HSE12s run on Pt2AgS4 in I41/amd, Br substituting for S, 1 in 16 finished: electronic DOS in a window of about ±0.4 eV centered on the Fermi energy = 0.286 states/eV per atom
r²SCAN+SOC run on ordered ScSe0.2S0.8 in R-3m, No. 166, Br dopant on a Se site, 1 of 4 replaced finished: electronic DOS in a window of about ±0.4 eV centered on the Fermi energy = 0.528 states/eV per atom
DFT-PBEsol run on Hf4InC2Te in Amm2, No. 38 finished: electronic DOS in a window of about ±0.4 eV centered on the Fermi energy = 0.248 states/eV per atom
DFT-HSE06 run on ZrMoSi4C6 in Pmm2, No. 25, Sc dopant on a Zr site, 1 of 4 replaced finished: electronic DOS in a window of about ±0.4 eV centered on the Fermi energy = 0.143 states/eV per atom
DFT-r2SCAN run on Hf4AlGe7 in C2, No. 5, neutral Hf monovacancy (next to 2 Al and 8 Ge), supercell size: 48 atoms finished: electronic DOS in a window of about ±0.4 eV centered on the Fermi energy = 0.258 states/eV per atom
DFT-PBEsol run on TiMo2TaSi4 in Pmm2, No. 25 finished: electronic DOS in a window of about ±0.4 eV centered on the Fermi energy = 0.489 states/eV per atom
r²SCAN+SOC run on HfNb2P in Cmcm, No. 63, Zr dopant on a Hf site, 1 of 6 replaced finished: electronic DOS in a window of about ±0.4 eV centered on the Fermi energy = 0.460 states/eV per atom
optB88-vdW run on 4Ha-NbSe2, Si dopant on a Se site (site 4 of 4), Si doping level: 3.12% (remark: doubtful: the cells may differ in a second way, such as a distortion that only some of them made, so their differences needn't come from the stated change) finished: electronic DOS in a window of about ±0.4 eV centered on the Fermi energy = 0.664 states/eV per atom
r²SCAN+SOC run on Ru5CuAl6 in C2/m, No. 12, Pb dopant on an Al site (next to 6 Al, 2 Cu and 6 Ru), 1 of 12 replaced finished: electronic DOS in a window of about ±0.4 eV centered on the Fermi energy = 0.451 states/eV per atom
DFT-r2SCAN run on Zr2CuAs4 in P-4m2, No. 115, neutral Zr on the Cu site, supercell size: 28 atoms finished: electronic DOS in a window of about ±0.4 eV centered on the Fermi energy = 0.298 states/eV per atom
DFT-r2SCAN run on WRh3 in P63/mmc, No. 194, Y dopant on a Rh site, 1 of 18 replaced finished: electronic DOS in a window of about ±0.4 eV centered on the Fermi energy = 0.729 states/eV per atom
DFT-HSE06 run on Mg2ZrRh in F-43m, No. 216, neutral Rh monovacancy, supercell size: 32 atoms finished: electronic DOS in a window of about ±0.4 eV centered on the Fermi energy = 0.618 states/eV per atom
DFT-PBEsol run on Y2RuNiGa4 in Amm2, No. 38 finished: electronic DOS in a window of about ±0.4 eV centered on the Fermi energy = 0.615 states/eV per atom
rev-vdW-DF2 run on Nb6RuAu in Pm-3, No. 200 finished: electronic DOS in a window of about ±0.4 eV centered on the Fermi energy = 0.847 states/eV per atom
GFN1-xTB (tight binding) run on Chevrel-phase Mo6BiSe8 finished: electronic DOS in a window of about ±0.4 eV centered on the Fermi energy = 0.626 states/eV per atom
DFT-r2SCAN run on Zr4RhCo in I422, No. 97, Sc dopant on a Zr site, 1 of 16 replaced finished: electronic DOS in a window of about ±0.4 eV centered on the Fermi energy = 1.099 states/eV per atom
DFT-HSE06 run on Zr5TaGe4 in P4/m, Si substituting for Ge, 1 in 12 finished: electronic DOS in a window of about ±0.4 eV centered on the Fermi energy = 0.506 states/eV per atom
r²SCAN+SOC run on NbMoPt2Al4 in Pmm2, neutral Pt vacancy (next to 6 Al, 2 Mo, 2 Nb and 2 Pt), 32-atom cell finished: electronic DOS in a window of about ±0.4 eV centered on the Fermi energy = 0.510 states/eV per atom
BEEF-vdW run on Ti2TaGe6 in C222, No. 21 finished: electronic DOS in a window of about ±0.4 eV centered on the Fermi energy = 0.358 states/eV per atom
GAM run on Ca3AlO in Pm-3m, Fe substituting for Al, 12.5% Fe finished: electronic DOS in a window of about ±0.4 eV centered on the Fermi energy = 0.544 states/eV per atom, largest atomic spin magnetic moment = 3.097 Bohr magnetons
DFT-PBEsol run on NbFeIrNi in Pmmm, No. 47, Pd dopant on a Ni site, 1 of 8 replaced finished: electronic DOS in a window of about ±0.4 eV centered on the Fermi energy = 0.654 states/eV per atom, spin polarization near the Fermi level = -37.89 %, total spin magnetic moment of the cell = 12.95 Bohr magnetons, largest atomic spin magnetic moment = 1.862 Bohr magnetons
rev-vdW-DF2 run on Ca3Mg4La in P4/mmm, No. 123, neutral La on the Ca site (site 1 of 2), supercell size: 32 atoms finished: electronic DOS in a window of about ±0.4 eV centered on the Fermi energy = 0.959 states/eV per atom
DFT-PBEsol run on La4CoBi2 in Cmmm, No. 65 finished: electronic DOS in a window of about ±0.4 eV centered on the Fermi energy = 0.713 states/eV per atom, arithmetic mean of the Voigt and Reuss shear moduli = 22.73 GPa, isotropic Young's modulus in the Voigt–Reuss–Hill (VRH) scheme = 59.31 GPa, ν_H = 0.304, polycrystalline longitudinal sound velocity = 3.114 km s⁻¹, isotropic aggregate V_S = 1.651 km s⁻¹
DFT-PBEsol run on LaZrTaN3 in P21/m finished: electronic DOS in a window of about ±0.4 eV centered on the Fermi energy = 0.324 states/eV per atom